An arsenic–silicon defect pair (AsGe–SiGe) in tetragonal germanium(IV) oxide (charge -1, atom: Si with 6 O at 1.74 to 1.87 Å, part of the defect) was studied in r2SCAN ΔSCF (remark: such values missed their lab check; the frozen core may make Si's shifts 10 to 20% too large), where its Si 2p core-level binding energy shift relative to substitutional Si on the Ge site in charge state 0 equals -0.60 eV, its initial-state contribution to the Si 2p core-level shift relative to substitutional Si on the Ge site in charge state 0 equals -0.58 eV and its final-state contribution to the Si 2p core-level shift relative to Si on the Ge site in charge state 0 equals -0.02 eV.
Within r2SCAN meta-GGA, an interstitial palladium atom (Pd$_{i}$) in inverse spinel dizinc stannate (P4$_1$22) (remark: this charge state isn't settled) is found to have a nearest-neighbor Pd-O distance (charge state +2) of 2.13 Å.
The recoil ejection of SiF(OH) from the surface of rearranged form of amorphous SiO2 with OH, then modified (added HF: 0.7 per nm²) (kick along the outward normal to the group SiF(OH) as a whole, which has 2 Si-O bonds to the surface and whose Si lies 2.58 Å below the highest atom, 1.45 nm² cell at 0 K, one trajectory after a recoil of 15.68 eV, the departing fragment being the kicked atoms with any ligands that hung on them, less any that have broken away) was studied in r2SCAN molecular dynamics (remark: a learned potential made the glass), where its m$_{sph}$ of the departing fragment at t = 154.25 fs equals 0.00 μ_B and its m$_{sph}$ of the departing fragment at t = 191.75 fs equals 0.00 μ_B.
An N atom (bonded to 2 C and Ta) of intact adsorbed Ta(NtBu)(NEt2)3 on clean (001)-oriented C54 TiSi$_2$ surface (coverage 0.64 per nm²) was studied in PBEsol ΔSCF on r2SCAN+rVV10 geometries (remark: not checked against measurements; the thin slab distorts; the surface is metastable, as it has a lower form; partly dissociated, with a bond stretched by over 18%; at best metastable, as a reacted form is lower; a bond of the surface opens; a charge-transfer final state, so the main line may lie higher), where its core-level N 1s binding-energy shift (relative to N bonded to 2 C and Ta in gaseous Ta(NtBu)(NEt2)3, after adding the adsorbate-free surface's work function) equals -0.98 eV.
HF$_2$⁻(aq) with NH$_4$⁺(aq) cleaving the Si-Si bond of Si(OH)F-Si on an edge of a ten-atom silicon cluster capped with H modelling a (100) surface (3 further explicit waters, etchant at 1 mol/L, its parts already together, associative path) was studied in ωB97M-V/SMD//B3LYP-D4 (remark: this method missed its lab check), where its E$_{elec}$(RC) rel. to isolated reactants equals -40.4 kJ mol⁻¹, its E$_{elec}$ rel. to isolated reactants (TS1, Si-F formation, 2 × H transfer) equals -32.3 kJ mol⁻¹, its electronic energy change from the separated reactants to the first intermediate (adduct) equals -56.8 kJ mol⁻¹, its electronic energy change from the separated reactants to the second transition state, in which the Si–Si bond is cleaved equals -19.7 kJ mol⁻¹, its electronic energy ΔE of intermediate 2 (after bond scission, with a new group bound to the centre) referenced to the free reactants equals -25.2 kJ mol⁻¹ and its ΔE(TS3) vs. separated reactants (2 H transfers) equals -15.4 kJ mol⁻¹.
a Ge dangling bond (backed by three O) with added NH2 near the interface of GeO2 on Ge(001) (3.6 Å into the amorphous GeO2 from interface 2) was studied in HISS (remark: one site in one model; a nearby site is lower; a lower state of another sort isn't counted; the site was built around H, so may be tight; a lower structure may be missing; not checked against measurements), where its passivation energy with atoms taken from or released to N$_2$ and H$_2$ molecules, E$_F$ at mid-gap of Ge (negative exothermic) equals -2.40 eV and its energy of the passivation reaction consuming NH$_3$ and liberating 1/2 H$_2$, for a Fermi level in the middle of the Ge gap (negative values exothermic) equals -1.17 eV.
Within r2SCAN meta-GGA, Ag$_{i}$ migration in hafnium(IV) carbide (Fm-3m) is found to have a Q$_B$(Ag, TS) from Bader charge analysis of -0.12 e, a transition-state silver magnetic moment of 0 μ_B, a saddle-point relaxation volume of 27.0 Å3, a minimum Ag-C distance at the transition state of 1.99 Å and a minimum Ag-Hf distance at the transition state of 2.26 Å.
Within r2SCAN+rVV10, the reaction Si2Cl6(g) → Si2Cl5* + Cl* (dissociative adsorption) at neighbouring atoms of two dimers in one row (bare Si and bare Si) on otherwise H-terminated Si(001)-(2×1) (2.36 nm² cell) (remark: this method missed its lab check on barriers) is found to have an energy barrier measured from the adsorbed state of 0.28 eV, an E$_{TS}$ relative to separated reactants of -0.26 eV, a reverse activation energy of 2.48 eV and an overall activation energy, largest rise from any state to a later one of 0.28 eV.
C on O's site with added H near the interface of amorphous SiO2 on amorphous InGaZnO4 (2.5 Å into the amorphous InGaZnO4 from interface 2) was studied in HSE06 hybrid DFT (remark: one site in one model; its depth differs with its charge), where its net magnetic moment (spin only) in charge state +1 equals 0.00 μ_B.
Mg_W substitutional defect in amorphous W$_{64}$B$_{20}$N$_{16}$ (mean over sites) was studied in PBEsol on r2SCAN geometries (remark: not checked against measurements; a learned potential made the glass), where its E$_{sub}$ (vs. bulk Mg and bulk W) equals 0.93 eV.
The etch step (*N)3Si(NH2) + HF(g) + NH3(g) → (*N)3SiF + NH3(g) + NH3(g) (HF replacing NH2, with NH3 as the proton's relay) on NH$_2$/NH-terminated β-Si$_3$N$_4$(10-10) (4.5 NH$_2$/nm², 4.5 NH/nm²) (1.32 nm² cell) was studied in HSE06-D3(BJ)//r2SCAN+rVV10 (remark: r2SCAN+rVV10 missed its lab check on barriers), where its activation energy E$_a$ with respect to the adsorbed reactant state equals 0.90 eV.
Within transition-state theory on PBEsol, a single Al adatom at a close-packed step of Ta(110) (remark: the same calculation in r2SCAN+rVV10 missed its lab check on barriers) is found to have a hopping rate per path along the step edge, at its foot, at 25 °C of 1.5e+06 s⁻¹, a hopping rate per path along the step edge, at its foot, at 100 °C of 3e+07 s⁻¹, a hopping rate per path along the step edge, at its foot, at 250 °C of 8.9e+08 s⁻¹ and a hopping rate per path along the step edge, at its foot, at 400 °C of 5.9e+09 s⁻¹.